Computed values

## free pair of neutral beryllium and scandium atoms, lowest electronic state found, head-on collision, by centre-of-mass energy
scalar-relativistic Hartree-Fock results
remark: not checked against measurements
minimum internuclear distance at a collision energy of 1000 eV: 0.2822 Å
minimum internuclear distance at a collision energy of 3000 eV: 0.1597 Å

## a-InGaZnO4, O atom (bonded to 2 Ga and 1 Zn; 2.83 Å from the defect) at an O vacancy holding two H (charge 0; as two H on metals; the missing O was bonded to 1 In, 1 Ga and 1 Zn; nearest metals Ga at 1.9 Å, Zn at 2.3 Å, In at 2.5 Å, Ga at 2.8 Å and Ga at 3.1 Å)
HSE06 on r2SCAN geometries results
remark: such values missed their lab check; a learned potential made the glass; includes a lasting rearrangement of the glass
oxygen-17 quadrupolar coupling C_Q: 6.21 MHz

## amorphous mixed oxide of indium, gallium and zinc in the atomic proportions 2:1:1, In atom (bonded to 6 O at 2.09 to 2.36 Å), defect-free, quenched sample 7
LAK on r2SCAN geometries results
remark: such values missed their lab check, which had only other elements; a learned potential made the glass
¹¹⁵In quadrupolar coupling constant C_Q: 132 MHz

## unsupported 8-cation-layer (011) slab cleaved from ferroelectric o-HfO2 (Pca21), polar axis c, with 1 × (O replaced by 2 F) on each face per 37 Å² cell
one-shot HSE06 on r2SCAN+rVV10 orbitals and geometries results
remark: not checked against measurements; it may have no barrier to the lower form; only metastable; the k-mesh can miss a band edge
electron affinity from the bulk CBM at the positive polar surface: 2.02 eV
depth of the bulk conduction band minimum below the vacuum level of the negative polar face: 3.34 eV

## gas-phase ion-pair formation e⁻ + AlH2(nPr) → AlH2⁻ + nPr⁺ (rearranged) + e⁻
CCSD(T)//ωB97X-D3(BJ) results
remark: not checked against measurements
thermodynamic threshold (T = 0 K): 9.45 eV

## silicon occupying an interior nitrogen site in suspended monolayer MoSi2N4
r2SCAN+rVV10 results
stable charge state at midgap Fermi level: -1 e

## gas-phase dissociative ionization e⁻ + GaMe2(OH2) → GaMe(OH2)⁺ + CH3 + 2 e⁻
ωB97M-V//ωB97X-D3(BJ) results
remark: not checked against measurements
thermodynamic threshold (T = 0 K): 8.44 eV

## Cu2HfIn in Fm-3m, (111) top surface, current in that plane and perpendicular to [10-1], single crystal with fully diffuse surfaces
r2SCAN + a Boltzmann size-effect model results
remark: not checked against measurements; its bulk resistivity comes from a calculation that missed its lab check
295 K resistivity of a square nanowire, 5 nm × 5 nm cross-section: 38.4 μΩ-cm
295 K resistivity of a square nanowire, 10 nm × 10 nm cross-section: 25.2 μΩ-cm
295 K resistivity of a square nanowire, 20 nm × 20 nm cross-section: 18.6 μΩ-cm

## bare W(110), reaction [C5H14NSi]* + Ru(EtCp)2 → EtCp* + [C5H14NSi]Ru(EtCp)* (Ru(EtCp)2 = bis(ethylcyclopentadienyl)ruthenium) at a full inhibitor layer of (dimethylamino)trimethylsilane (bound by SiMe3(NMe2) → SiC5H14N* + ½ H2; 2.0 per nm²), 1.48 nm² cell, gas at 10 Pa
transition-state theory on r2SCAN+rVV10 results
remark: not checked against measurements; from a constrained structure, not a true saddle; the final products' energy is unknown; with estimated vibrations
log10 of the site-normalised net rate (s⁻¹) at 150 °C, parallel reactions not considered: -55.7
log10 of the site-normalised net rate (s⁻¹) at 250 °C, parallel reactions not considered: -45.4
log10 of the site-normalised net rate (s⁻¹) at 350 °C, parallel reactions not considered: -38.4

## otherwise H-covered Si(001)-2×1, with its top two layers of Ge, reaction B2H6(g) → BH3* + BH3(g) (dissociative adsorption) at the two atoms of one dimer (bare Ge and bare Ge), 2.36 nm² cell
r2SCAN+rVV10 results
d(B-Ge) of the new bond, product: 2.30 Å

## monoclinic HfO2(001) between Ti3AlC(001) electrodes, added O atom (bonded to 6 Ti at 2.02 to 2.11 Å; 2.1 Å into the electrode from the electrode's outer plane) at O on C's site (2.1 Å into the electrode from the electrode's outer plane) in a stack
LAK ΔSCF on r2SCAN geometries results
remark: atoms' shifts narrowly missed their lab check; one small model of the interface; the stack's own moments are left out
O 1s core-electron binding energy (CEBE) from the Fermi level, with one-line calibration to experiment: 532.29 eV

## isolated tungsten adatom on the (111) surface of copper subjected to 3% tensile biaxial strain
r2SCAN+rVV10 results
closest Cu separation at the diffusion saddle point (lowest-barrier hop): 2.47 Å
saddle-point height over the outermost atom of the clean surface, lowest-energy hopping path: 1.90 Å
Bader charge in the transition state (TS) of the easiest hop: 0.25 e
absolute value of the Hirshfeld-projected spin moment on the adatom, easiest-hop TS: 3.70 μ_B

## α-cristobalite SiO2(101) with 4.9 single silanols per nm², reaction O-MoCl2(OH)2* + H2O → O-MoCl(OH)3* + HCl (co-reactant's ligand exchange; following O-H* + MoCl5 → O-MoCl4* + HCl and then O-MoCl4* + H2O → O-MoCl3(OH)* + HCl and then O-MoCl3(OH)* + H2O → O-MoCl2(OH)2* + HCl; the grafted Mo is bonded to one O of the surface), 1.63 nm² cell
ωB97M-V//r2SCAN+rVV10 with a CCSD(T) cluster correction results
remark: r2SCAN+rVV10 missed its lab check on barriers; a lower path may exist; other bonds change too
energy barrier measured from the adsorbed state: 0.87 eV
TS energy vs. separated reactants: 0.06 eV
reverse activation energy from an intermediate: 0.65 eV
max(Ej − Ei) over all states i and later states j of the reaction path, including the desorbed state: 1.01 eV

## Ge dangling bond back-bonded to two Ge and one O near the GeO2/Ge(001) interface, 0.9 Å into the Ge from interface 1, total charge +1, reaction: Ge-H + H on an anion → bare Ge + H2
HSE06 results
remark: one path at one site in one model; the reactants have a lower arrangement; not checked against measurements
activation barrier in the forward direction: 0.89 eV
ΔE = E_final − E_initial: 0.77 eV

## splitting of Ge(OH)3-OSiH3 (model cluster for the oxide of SiGe) at its Ge–O bond with HF2⁻ as the etchant in aqueous medium, 3 further explicit waters, etchant at 1 mol/L, associative path
ωB97M-V/SMD//B3LYP-D4 results
remark: this method missed its lab check
ΔE‡_elec(gas) contribution to ΔG‡ (25 °C): -122.5 kJ/mol
continuum solvation correction ΔΔG_solv to the free-energy barrier at 25 °C: 81.8 kJ/mol
zero-point energy contribution to the Gibbs free energy of activation at 25 °C: 14.7 kJ/mol
thermal enthalpy part of the Gibbs energy barrier at 25 °C: -2.6 kJ/mol
entropic contribution (−TΔS‡) to the Gibbs free energy of activation at 25 °C: 61.7 kJ/mol

## low-k organosilicate glass (SiCOH) with a 1:3 CH3:Si ratio (Si30C10O55H30 supercell), reaction Si-CH3 + HF → Si-F + CH4 of one molecule with one Si-CH3 bond, at one 1.83 Å bond picked as typical, with the attacked Si bonded to 3 O and 1 C, and the leaving C to 3 H and 1 Si at angles of 110°, 110° and 112° to the bond
rev-vdW-DF2 on r2SCAN+rVV10 geometries results
remark: not checked against measurements; the glass is a bond-switching model
energy of the molecular precursor state relative to the gas-phase molecule plus the empty glass: -0.41 eV